Compound & Symmetry & System & Theory & Remark & Result \\
\hline
hexagonal La2O3 & P-3m1 & Al on La's site next to interstitial H, charge 0, spin 1/2, about C1 symmetry, nucleus: La with 7 O at 2.33 to 2.80 Å and 1 H at 2.69 Å, with the most spin & HSE06 & this charge is never the stable one; the cell is far too small for this state & net spin within the atom's Voronoi cell 0.138 electrons; s-orbital spin population in the atom's PAW sphere 0.002 electrons; p contribution to the site's PAW-sphere spin magnetisation 0.006 electrons; integrated d spin density inside the atomic PAW sphere 0.051 electrons; f-electron spin density integrated over the atomic PAW sphere 0.012 electrons \\
4H-silicon carbide & No. 186 & phosphorus–scandium complex (P_C–Sc_Si), 4H polytype, charge +1, spin 1/2, on the quasi-cubic site of C and the quasi-cubic site of Si, about Cs symmetry, nucleus: P with 3 Si at 2.14 to 2.16 Å and 1 Sc at 2.43 Å, part of the defect, 3.32 Å from the atom with the most spin & PBEsol on HSE06 geometries & - & net spin within the atom's Voronoi cell 0.010 electrons \\
monoclinic hafnia & - & strontium–tantalum complex (Sr_Hf–Ta_Hf), charge -2, spin 1/2, about C1 symmetry, nucleus: Hf with 7 O at 2.05 to 2.23 Å, 3.4 Å from the atom with the most spin & HSE06 & - & net spin within the atom's Voronoi cell 0.008 electrons; s-orbital spin population in the atom's PAW sphere 0.001 electrons; integrated d spin density inside the atomic PAW sphere 0.007 electrons \\
disilicon dinitride oxide & No. 36 & carbon–carbon complex (C_N–C_N), charge -1, spin 1/2, about C1 symmetry, nucleus: Si with 1 O at 1.64 Å, 2 N at 1.74 to 1.75 Å and 1 C at 1.76 Å, 4.47 Å from the atom with the most spin & r2SCAN on HSE06 geometries & - & net spin within the atom's Voronoi cell 0.018 electrons \\
ordered Hf0.5Zr0.5O2 & No. 7 & aluminum–lanthanum complex (Al_Hf–La_Hf), polar orthorhombic phase, Hf and Zr in alternate (001) planes, charge -1, spin 1/2, about C1 symmetry, nucleus: Hf with 7 O at 2.08 to 2.20 Å, 3.55 Å from the atom with the most spin & PBEsol on HSE06 geometries & this charge is never the stable one & net spin within the atom's Voronoi cell 0.000 electrons \\
gallium arsenide & - & palladium substituting for gallium, charge -1, spin 1, about C3v symmetry, nucleus: Ga with 4 As at 2.42 to 2.46 Å, 4.09 Å from the atom with the most spin, mean of 3 alike & HSE06 & the ground state is unsure; sensitive to the k-mesh & net spin within the atom's Voronoi cell 0.004 electrons; s-orbital spin population in the atom's PAW sphere -0.002 electrons; p contribution to the site's PAW-sphere spin magnetisation -0.003 electrons; integrated d spin density inside the atomic PAW sphere 0.004 electrons \\
silicon & - & gold–bismuth complex (Au_Si–Bi_Si), charge +1, spin 3/2, about C3v symmetry, nucleus: Bi with 3 Si at 2.62 Å and 1 Au at 2.75 Å, part of the defect, 2.75 Å from the atom with the most spin & HSE06 & the ground state is unsure & net spin within the atom's Voronoi cell 0.224 electrons; s-orbital spin population in the atom's PAW sphere 0.021 electrons; p contribution to the site's PAW-sphere spin magnetisation 0.130 electrons; integrated d spin density inside the atomic PAW sphere 0.005 electrons \\
alpha-quartz silica & - & osmium substituting for silicon, charge -1, spin 3/2, about C2 symmetry, nucleus: Os with 4 O at 1.93 to 1.94 Å, part of the defect and with the most spin & HSE06 & - & net spin within the atom's Voronoi cell 2.266 electrons; s-orbital spin population in the atom's PAW sphere 0.111 electrons; p contribution to the site's PAW-sphere spin magnetisation 0.024 electrons; integrated d spin density inside the atomic PAW sphere 2.165 electrons; f-electron spin density integrated over the atomic PAW sphere -0.006 electrons \\
wurtzite AlN & P63mc & Ge on Al's site next to Y on Al's site, charge 0, spin 1/2, about C1 symmetry, nucleus: Y with 5 N at 2.16 to 2.93 Å, part of the defect, 2.92 Å from the atom with the most spin & r2SCAN on HSE06 geometries & this charge is never the stable one & net spin within the atom's Voronoi cell 0.112 electrons \\
sapphire (aluminum oxide) & - & chlorine–silicon complex (Cl_O–Si_Al), charge -1, spin 1/2, about C1 symmetry, nucleus: Si with 3 O at 1.84 to 2.03 Å, part of the defect and with the most spin & PBEsol on HSE06 geometries & - & net spin within the atom's Voronoi cell 0.520 electrons \\
gallium phosphide & - & oxygen–tellurium complex (O_P–Te_P), charge +1, spin 1/2, about C1 symmetry, nucleus: Te with 4 Ga at 2.63 to 2.67 Å, part of the defect, 4.43 Å from the atom with the most spin & PBEsol on HSE06 geometries & this charge is never the stable one & net spin within the atom's Voronoi cell 0.012 electrons \\
magnesium oxide & - & technetium substituting for magnesium, charge 0, spin 1/2, about D4h symmetry, nucleus: Tc with 6 O at 2.15 to 2.21 Å, part of the defect and with the most spin & HSE06 & - & net spin within the atom's Voronoi cell 0.834 electrons; s-orbital spin population in the atom's PAW sphere 0.003 electrons; p contribution to the site's PAW-sphere spin magnetisation 0.002 electrons; integrated d spin density inside the atomic PAW sphere 0.755 electrons; f-electron spin density integrated over the atomic PAW sphere 0.001 electrons \\